near-interface V_C for SiO2 on polar-face 4H-SiC (model 3), 0.7 Å into 4H-SiC from interface 2 (C face, (000-1), 4H-SiC/SiO2), site bonded to 4 Si
functional: HSE
remark: one site in one model; one charge is only metastable; the defect moves or rebonds away from this site; includes a wider rearrangement of the stack; this method missed its lab check; includes rebonding
vertical level above valence band of 4H-SiC (charge -1 to 0): 1.91 eV
relaxation energy after the vertical transition (charge -1 to 0): 3.42 eV
mass-weighted displacement ΔQ between the charge states (0/-1): 18.6 amu^½ Å

interstitial C near the interface of Al2O3 on 4H-SiC(0001), 3.1 Å into the amorphous Al2O3 from interface 1, the Si face, (0001), of 4H-SiC against Al2O3, bonded to 1 Al + 2 O at charge +2, bonded to 4 Al at charge -4
functional: HSE
remark: one site in one model; a metastable level; includes a wider rearrangement of the stack; the defect moves or rebonds away from this site; its depth differs with its charge; this method missed its lab check; includes rebonding
vertical level above valence band of 4H-SiC (charge -3 to -2): -0.06 eV
relaxation energy after the vertical transition (charge -3 to -2): 1.36 eV
mass-weighted displacement ΔQ between the charge states (-2/-3): 7.2 amu^½ Å